## W(110) (clean surface), reaction Hf(OtBu)4 → C16H35HfO4* + H* (by C-H scission; Hf(OtBu)4 = tetrakis(tert-butoxo)hafnium) at a full inhibitor layer of acetylacetone (enol) (bound by Hacac → C5H7O2* + ½ H2; 2.7 per nm²), less one molecule per cell,, 1.48 nm² supercell, gas pressure 10 Pa
transition-state theory on optB88-vdW//r2SCAN+rVV10 results
remark: not checked against measurements; assumes that the H is carried off; its electronic state is in doubt; with estimated vibrations
base-10 logarithm of the per-site net rate in s⁻¹ at 150 °C, assuming no competing reactions: 1.6
base-10 logarithm of the per-site net rate in s⁻¹ at 250 °C, assuming no competing reactions: -0.1
base-10 logarithm of the per-site net rate in s⁻¹ at 350 °C, assuming no competing reactions: -1.2

## Mo(110) (clean surface), reaction [C4H10O3P]* + Ru(tmm)(CO)3 → [C4H10O3P]Ru(tmm)(CO)2* + CO (Ru(tmm)(CO)3 = tricarbonyl(trimethylenemethane)ruthenium) at a full inhibitor layer of butylphosphonic acid (bound by BuPO3H2 → PC4H10O3* + ½ H2; 5.9 per nm²), 1.54 nm² supercell, gas pressure 10 Pa
transition-state theory on r2SCAN+rVV10 results
remark: not checked against measurements; from a constrained structure, not a true saddle; the final products' energy is unknown; with estimated vibrations
base-10 logarithm of the per-site net rate in s⁻¹ at 150 °C, assuming no competing reactions: -88.0
base-10 logarithm of the per-site net rate in s⁻¹ at 250 °C, assuming no competing reactions: -71.8
base-10 logarithm of the per-site net rate in s⁻¹ at 350 °C, assuming no competing reactions: -60.7

## Cu(111) (clean surface), reaction Ru(EtCp)2 → C14H17Ru* + H* (by C-H scission; Ru(EtCp)2 = bis(ethylcyclopentadienyl)ruthenium) at a full inhibitor layer of methanesulfonic acid (bound by MeSO3H → CH3SO3* + ½ H2; 5.4 per nm²), less one molecule per cell,, 1.48 nm² supercell, gas pressure 10 Pa
transition-state theory on rev-vdW-DF2//r2SCAN+rVV10 results
remark: not checked against measurements; assumes that the H is carried off; the inhibitors move aside, over an unknown barrier; the reference layer relaxed to a lower form; with estimated vibrations
base-10 logarithm of the per-site net rate in s⁻¹ at 150 °C, assuming no competing reactions: -12.9
base-10 logarithm of the per-site net rate in s⁻¹ at 250 °C, assuming no competing reactions: -10.6
base-10 logarithm of the per-site net rate in s⁻¹ at 350 °C, assuming no competing reactions: -8.9

## bare Ru(0001), reaction Hf(NMe2)4 → C8H23HfN4* + H* (by C-H scission; Hf(NMe2)4 = tetrakis(dimethylamido)hafnium) at a full inhibitor layer of benzotriazole (bound by benzotriazole → C6H5N3*; 1.9 per nm²), less one molecule per cell,, 1.57 nm² cell, gas at 10 Pa
transition-state theory on r2SCAN+rVV10 results
remark: not checked against measurements; with estimated vibrations
base-10 logarithm of the per-site net rate in s⁻¹ at 150 °C, assuming no competing reactions: 4.1
base-10 logarithm of the per-site net rate in s⁻¹ at 250 °C, assuming no competing reactions: 4.1
base-10 logarithm of the per-site net rate in s⁻¹ at 350 °C, assuming no competing reactions: 4.0

## amorphous SiO2 with 4.1 OH per 100 Å² of surface, reaction [CH3O3S]* + Hf(NMe2)4 → NMe2* + [CH3O3S]Hf(NMe2)3 (Hf(NMe2)4 = tetrakis(dimethylamido)hafnium) at a full inhibitor layer of methanesulfonic acid (bound by MeSO3H + OH* → CH3SO3* + H2O; 3.4 per nm²), less one molecule per cell,, 1.45 nm² supercell, gas pressure 10 Pa
transition-state theory on optB88-vdW//r2SCAN+rVV10 results
remark: not checked against measurements; a higher saddle may lie on the way; an unconfirmed saddle; one patch of a glass that a learned potential made; the separated products may be too high; the slab has a lower form; with estimated vibrations
base-10 logarithm of the per-site net rate in s⁻¹ at 150 °C, assuming no competing reactions: 2.8
base-10 logarithm of the per-site net rate in s⁻¹ at 250 °C, assuming no competing reactions: 1.4
base-10 logarithm of the per-site net rate in s⁻¹ at 350 °C, assuming no competing reactions: 0.5

## amorphous HfO2 with 6.7 OH per 100 Å² of surface, reaction [C6H5S]* + HfCl4 → Cl* + [C6H5S]HfCl3 at a full inhibitor layer of benzenethiol (bound by PhSH + OH* → C6H5S* + H2O; 4.2 per nm²), 1.19 nm² supercell, gas pressure 10 Pa
transition-state theory on ωB97M-V//r2SCAN+rVV10 results
remark: not checked against measurements; in the adsorbed product the ligand only bridges to the surface; one patch of a glass that a learned potential made; other bonds change too; with estimated vibrations
base-10 logarithm of the per-site net rate in s⁻¹ at 150 °C, assuming no competing reactions: -1.6
base-10 logarithm of the per-site net rate in s⁻¹ at 250 °C, assuming no competing reactions: -1.5
base-10 logarithm of the per-site net rate in s⁻¹ at 350 °C, assuming no competing reactions: -1.5

## amorphous Al2O3 with 7.2 OH per 100 Å² of surface, reaction WCl5 → WCl4* + Cl*, 1.11 nm² supercell, gas pressure 10 Pa
transition-state theory on rev-vdW-DF2//r2SCAN+rVV10 results
remark: this method missed its lab check on sticking probabilities; a higher saddle may lie on the way; an unconfirmed saddle; includes a surface proton's move; one patch of a glass that a learned potential made; other bonds change too; the adsorbed molecule has a nearly broken bond; the product can fall back, so it assumes a further step that takes 1 s; the product is barely a minimum; the slab has a lower form; with estimated vibrations
base-10 logarithm of the per-site net rate in s⁻¹ at 150 °C, assuming no competing reactions: -5.8
base-10 logarithm of the per-site net rate in s⁻¹ at 250 °C, assuming no competing reactions: -4.6
base-10 logarithm of the per-site net rate in s⁻¹ at 350 °C, assuming no competing reactions: -4.0
base-10 logarithm of the per-site net rate in s⁻¹ at 450 °C, assuming no competing reactions: -5.1

## amorphous Si3N4 with surface densities of 4.3 NH2 and 4.3 NH per nm², reaction [C2F3O2]* + HfCl4 → Cl* + [C2F3O2]HfCl3 at a full inhibitor layer of CF3COOH (bound by CF3COOH + NH2* → C2O2F3* + NH3; 3.4 per nm²), less one molecule per cell,, 1.16 nm² supercell, gas pressure 10 Pa
transition-state theory on HSE06-D3(BJ)//r2SCAN+rVV10 results
remark: not checked against measurements; its edge-sharing tetrahedra may be unusually reactive; one patch of a glass that a learned potential made; the slab has a lower form; with estimated vibrations
base-10 logarithm of the per-site net rate in s⁻¹ at 150 °C, assuming no competing reactions: -12.1
base-10 logarithm of the per-site net rate in s⁻¹ at 250 °C, assuming no competing reactions: -10.0
base-10 logarithm of the per-site net rate in s⁻¹ at 350 °C, assuming no competing reactions: -8.6

## hydroxylated monoclinic ZrO2(-111), with 4.5 bridging OH per nm², reaction [C4H9S]* + HfCl4 → Cl* + [C4H9S]HfCl3 at a full inhibitor layer of butanethiol (bound by BuSH + OH* → C4H9S* + H2O; 3.0 per nm²), less one molecule per cell,, 1.33 nm² cell, gas at 10 Pa
transition-state theory on ωB97M-V//r2SCAN+rVV10 results
remark: not checked against measurements; from a constrained structure, not a true saddle; the adsorbed product is only the whole precursor, with a bridging ligand; the products lie above the transition state; the top may be a constrained point on the way into the layer; with estimated vibrations
base-10 logarithm of the per-site net rate in s⁻¹ at 150 °C, assuming no competing reactions: -22.2
base-10 logarithm of the per-site net rate in s⁻¹ at 250 °C, assuming no competing reactions: -14.2
base-10 logarithm of the per-site net rate in s⁻¹ at 350 °C, assuming no competing reactions: -8.7